Ru₂Al₃ (I4/mmm, tetragonal), freestanding NW (wire axis ∥ [100], D = 0.47 nm), 4 atoms per repeat, as Al2Ru2 by RPBE on rescaled r2SCAN geometries (remark: functionals differ widely on its moments) → largest atomic moment, m_max 0.40 μ_B, algebraically smallest magnetic moment on any atom (largest moment defined as positive) -0.01 μ_B, sum of local magnetic moments per 4-atom cell 0.78 μ_B
undoped Σ9 (114)[11̄0] symmetric-tilt GB of fcc Cu, pulled along its normal at 0 K with the lateral lattice held, 54-site bicrystal 2.5 Å across at its narrowest with boundaries 12 Å apart, 450 eV cutoff, strain counted from the clean bicrystal's length by r2SCAN (remark: a lower structure of the boundary may exist; the cell's two boundaries interact; not fully relaxed) → largest void radius at 18% strain (measured to the nearest nucleus) 2.9 Å, greatest lateral slip between neighboring atoms at 18% applied strain 1.9 Å
H_i in a-In-Sc-O (In:Sc = 5:1), mean over sites by DD-PBE0 (remark: a learned potential made the glass; not checked against measurements) → minimum activation energy for a single proton jump to another O, charge state +1 0.64 eV
zinc-blende gallium arsenide, complex of tin substituting for gallium and oxygen substituting for arsenic (SnGa–OAs), charge 0 by r2SCAN (remark: such values missed their lab check; one k-point can split like atoms by about 0.3 eV) → ΔEB(As 3d) relative to the perfect crystal (initial state, mean of 3 atoms 3.6 Å from the defect centre) -0.09 eV, ΔEB(As 3d) relative to the perfect crystal (initial state, mean of 5 atoms 3.9 Å from the defect centre) 0.08 eV, ΔEB(As 3d) relative to the perfect crystal (initial state, mean of 3 atoms 4.6 Å from the defect centre) -0.02 eV
4H-silicon carbide (P6₃mc, hexagonal), complex of vanadium substituting for silicon and fluorine substituting for carbon, 4H polytype, charge +3, spin 1/2, on the quasi-cubic site of C and the quasi-cubic site of Si, about C1 symmetry, nucleus: F with 1 Si at 1.82 Å, part of the defect, 2.82 Å from the atom with the most spin by r2SCAN on HSE06 geometries → spin density integrated over the atom's Voronoi cell 0.004 electrons
interstitial H near the interface of SiO₂ with Al₀.₂₅Ga₀.₇₅N of either polarity, 1.0 Å into the amorphous SiO2 from interface 1, the metal face, (0001), of Al0.25Ga0.75N against SiO2, bonded to 1 O at charge +1, bonded to 1 Ga at charge -1 by HSE06 (remark: one site in one model) → total spin moment in charge state -1 0.00 μ_B, length of the shortest bond formed by the H atom, with Ga, charge state -1 1.539 Å, Q(H) from IAO analysis, charge state -1 -0.10 e
a Ga vacancy near the interface of HfO2 on GaN(0001), 6.1 Å into the GaN from interface 1, the Ga face, (0001), of GaN against HfO2, at a site bonded to 4 N by TASK (remark: one site in one model; a metastable level in HSE06; the same calculation in HSE06 missed its lab check) → ε(-1/-2) − E_VBM, GaN 1.20 eV
intact Al–O bond near the interface of non-crystalline Al₂O₃ on a monolayer of WSe₂, 1.8 Å into the amorphous Al2O3 from interface 1, total charge 0, reaction: among the atoms of Al-O + HF, a step that breaks Al-O and O-H and forms Al-F and O-H by HISS (remark: one path at one site in one model; an end point may not be fully relaxed; may include a change elsewhere in the stack; not checked against measurements) → energy change of the reaction (products minus reactants) 0.73 eV
HfO2 (Pca21), Y on Hf's site next to interstitial H, charge 0, C1 symmetry, atom: the defect's H, with 1 O and 2 Hf as neighbours by r2SCAN → largest eigenvalue of the on-site force-constant matrix (all other atoms held fixed) 45.1 eV/Å², on-site IFC (intermediate axis, other atoms fixed) 3.29 eV/Å², smallest eigenvalue of the on-site force-constant matrix with all other atoms held fixed 1.89 eV/Å², EZP(H) − EZP(D) in the harmonic approximation 91 meV
adsorbed Al adatom on a free-standing single puckered layer of GeS by dielectric-dependent range-separated hybrid r2SCAN (remark: the defect holds the carrier little better than the perfect sheet does; such values missed their lab check) → E(+/2+) - E_VBM 0.02 eV, E_CBM - E(+/2+) 3.44 eV, CTL (+2/+1) w.r.t. vacuum -6.13 eV
wurtzite aluminum nitride (P6₃mc, hexagonal), complex of yttrium substituting for aluminum and hafnium substituting for aluminum (YAl–HfAl), charge -1, spin 1, about Cs symmetry, nucleus: Al with 4 N at 1.82 to 1.90 Å, 5.47 Å from the atom with the most spin, mean of 2 alike by r2SCAN on HSE06 geometries (remark: the isotropic part lacks core polarization) → ²⁷Al isotropic hyperfine coupling constant 15.1 MHz, axial part b of the aluminum-27 hyperfine interaction (A∥ = A_iso + 2b) 0.72 MHz
the gas-phase abstraction Mo((CH3)3CN)2Cl2 + SiH3 → Mo((CH3)3CN)2Cl + SiH3Cl by ωB97X-D3(BJ) → Mo–Cl interatomic distance for the bond that reacts in the first reactant 2.29 Å, Mayer bond order (MBO) of the reactive Mo–Cl bond in the first reactant 0.93, Hirshfeld partial charge on the Mo atom of the first reactant 0.70 e
pristine RuAl(110), ordered monolayer of the thiol C6H6S (R-SH → RS* + ½ H2, R = phenyl), 3.99 molecules per nm², 2 per cell by optB88-vdW on rev-vdW-DF2 geometries (remark: not checked against measurements; r2SCAN+rVV10's magnetism here may be an artefact; noisy by about 0.05 eV) → work function Φ of the uncoated substrate 4.92 eV
Ge(100)-(2×1) slab with one OH at the same end of every dimer in a row and one H at the opposite end, C atom (in CH3; bonded to 3 H, and to Ge of the surface) of reacted InMe3 (split into C2H6In (on O) and CH3 (on Ge)), coverage 0.78 per nm² by HSE06 ΔSCF on r2SCAN+rVV10 geometries (remark: its lab check passed, but had no case like this; other products may be lower) → binding energy Eb of the carbon 1s level with respect to the vacuum level of the surface without adsorbates (calibrated to one measured line) 288.89 eV
zinc-blende Si₀.₅Ge₀.₅, complex of a silicon vacancy defect and tin substituting for germanium (VSi–SnGe), an ordered alloy, charge -1, spin 1/2, about Cs symmetry, nucleus: Si with 3 Ge at 2.39 to 2.45 Å and 1 Sn at 2.73 Å, 4.25 Å from the atom with the most spin by r2SCAN on HSE06 geometries (remark: sensitive to the k-mesh) → spin density integrated over the atom's Voronoi cell -0.028 electrons
C (Fd-3m), interstitial C, charge -2, Cs symmetry, local vibrational mode: the 2nd highest of 3 found about its light atoms by HSE06 at r2SCAN's lattice (remark: the structure may be metastable in r2SCAN) → harmonic frequency 1618 cm-1
gaseous WI6, name: tungsten hexaiodide by binary-encounter-Bethe (BEB) theory on G0W0 levels//ωB97X-D3(BJ) (remark: not checked against measurements) → ionization rate constant Kiz for Maxwellian electrons at Te = 2 eV 3.3e-15 m³/s, ionization rate constant Kiz for Maxwellian electrons at Te = 3 eV 2e-14 m³/s, ionization rate constant Kiz for Maxwellian electrons at Te = 5 eV 1e-13 m³/s, ionization rate constant Kiz for Maxwellian electrons at Te = 10 eV 4e-13 m³/s
ZB indium phosphide, complex of a phosphorus vacancy defect and silicon substituting for indium (VP–SiIn), charge +1, spin 1/2, about Cs symmetry, nucleus: In with 3 P at 2.59 to 2.67 Å and 1 In at 3.22 Å, 4.13 Å from the atom with the most spin, mean of 2 alike by PBEsol on HSE06 geometries (remark: the isotropic part lacks core polarization) → Fermi contact hyperfine parameter a of ¹¹⁵In 230 MHz, axial hyperfine parameter b for indium-115 (with A∥ = a + 2b) 5.96 MHz
α-alumina, complex of zinc substituting for aluminum and carbon substituting for aluminum (ZnAl–CAl), in its lowest form at each charge by HSE06 (remark: not checked against measurements) → lowest eigenvalue of the elastic dipole tensor in charge state 0 (positive for lattice expansion) 6.2 eV, intermediate principal elastic dipole component, charge 0 (sign convention: positive = expansive) 8.5 eV, P1 in the 0 charge state (elastic dipole principal values ordered P1 ≥ P2 ≥ P3, positive for dilatation of the crystal) 16.0 eV
InAl3As4 (P-43m), Ni on Al's site, an ordered alloy by HSE06 → nearest-neighbour Ni–As distance, charge state 0 2.40 Å, Ni displacement from the ideal lattice site, charge state 0 0.01 Å, nearest-neighbour Ni–As distance, charge state -1 2.41 Å, Ni displacement from the ideal lattice site, charge state -1 0.13 Å, nearest-neighbour Ni–As distance, charge state -2 2.39 Å, Ni displacement from the ideal lattice site, charge state -2 0.00 Å
amorphous Ga-Zn oxide (Ga:Zn = 2:1), O atom (bonded to 3 Ga; 2.28 Å from the defect) at an O vacancy (charge +2; the missing O was bonded to 2 Ga and 2 Zn; nearest metals Ga at 2.1 Å, Zn at 2.2 Å, Ga at 2.4 Å, Ga at 3.5 Å and Zn at 3.5 Å) by r2SCAN (remark: such values missed their lab check; a learned potential made the glass; includes a lasting rearrangement of the glass) → oxygen-17 quadrupolar coupling C_Q 4.20 MHz, quadrupole asymmetry parameter η 0.49
silver impurity at the Σ5 (310)[001] symmetric tilt boundary in fcc iridium, substituting for Ir, 4.28 solute atoms per nm² by PBEsol + Landauer transport (remark: the same calculation in r2SCAN missed its lab check on pure metals' clean boundaries; the solute changed the boundary's structure; may not be converged) → ΔRA relative to the clean boundary 0.018 fΩ m², areal resistance 0.802 fΩ m², average probability of electron reflection 62.3 %, Landauer G/A 0.7760 ×10¹⁵ S/m²
otherwise bare Ge(111) (2×2) adatom surface, reaction F* + H* → HF(g) (recombinative desorption) at an adatom and the nearest rest atom (Ge-F and Sn-H), 1.66 nm² cell by r2SCAN+rVV10 → ZPE correction to Ea -0.08 eV, change in the reaction energy on including ZPE, with the products fully separated 0.01 eV
H_i near the interface between amorphous SiO₂ and β-Ga₂O₃(2̄01), 5.2 Å into the β-Ga2O3 from interface 2, bonded to 1 O at charge +1, bonded to 2 Ga at charge -1 by HSE06 (remark: one site in one model) → total spin moment in charge state -1 0.00 μ_B, length of the shortest bond formed by the H atom, with Ga, charge state -1 1.606 Å, Q(H) from IAO analysis, charge state -1 -0.16 e
reaction SiH₂I₂* → SiH₂I* + I* on Si-terminated IrSi(011) (axes b < a < c) precovered with 5.1 F per nm², 1.57 nm² cell by optB88-vdW//rev-vdW-DF2 (remark: the same calculation in rev-vdW-DF2 missed its lab check on clean surfaces' barriers; the clean surface's value is doubtful) → transition-state energy relative to that on the clean surface, both referenced to the gas phase 0.20 eV
a-InZnO (In:Zn = 5:1), O atom (bonded to 3 In at 2.00 to 2.12 Å), defect-free, quenched sample 4 by LAK on r2SCAN geometries (remark: such values missed their lab check; a learned potential made the glass) → oxygen-17 quadrupolar coupling C_Q 3.89 MHz
Li/Ti co-doped rocksalt GaN with 8.33% Li and 16.7% Ti on the cation sites, stress-free, one quasi-random Ga36Ti8Li4N48 cell by r2SCAN+rVV10 → volume/cation 18.82 Å^3
gas-phase reaction between ScCl₃ and GeH₂ yielding the insertion product Sc(GeH₂Cl)Cl₂ by ωB97X-D3(BJ) (remark: the bond is only partly broken in the product) → S(products) − S(reactants) at 298 K and 1 bar -148.8 J/(mol K), ZPE contribution to the enthalpy of reaction 12.8 kJ mol⁻¹
C on O's site with added H near the interface of amorphous Al2O3 on amorphous In3GaZn2O8, 2.3 Å into the amorphous In3GaZn2O8 from interface 1 by HSE06 (remark: one site in one model; includes a wider rearrangement of the stack; an unsure charge correction; the passivant doesn't stay bonded at the defect; its depth differs with its charge; not checked against measurements) → Eb(H) referenced to H interstitial 5.3 Å inside a-In₃GaZn₂O₈, bound > 0, EF = EV of a-In₃GaZn₂O₈ -0.70 eV, hydrogen binding energy with respect to interstitial H 5.3 Å into amorphous In₃GaZn₂O₈ (positive = bound), Fermi level in the middle of the amorphous In₃GaZn₂O₈ band gap -0.70 eV, Eb (positive if bound) vs. interstitial H 5.3 Å into amorphous In₃GaZn₂O₈, EF at the conduction band minimum of amorphous In₃GaZn₂O₈ -0.70 eV
amorphous GeS₂ network, one Cl2 molecule, at one cell's lowest site, centred 3.68 Å from the nearest atom of the undisturbed glass, closest contact Cl to S 2.65 Å by rev-vdW-DF2 on r2SCAN+rVV10 geometries (remark: not checked against measurements; a learned potential made the glass; for the intact gas, which may also react with the glass) → gas insertion energy E_ins (w.r.t. the free gas, negative for binding) -0.84 eV
isolated Rh adatom at the A-type step (square microfacet) of Ag(111) by PBEsol (remark: the same calculation in r2SCAN+rVV10 missed its lab check on metal adatoms; the adatom is metastable, as it's lower once it enters or rearranges the surface) → Ead at the lower side of the step edge (isolated-atom reference, negative = stable) -4.613 eV
Hf(NEtMe)4 adsorbed on bare β-Si3N4(0001), coverage 0.67 per nm², intact by r2SCAN+rVV10 (remark: not checked against measurements; partly dissociated, with a bond stretched by over 18%; the surface is metastable, as it has a lower form) → E_ads (negative for stable adsorption) -8.12 eV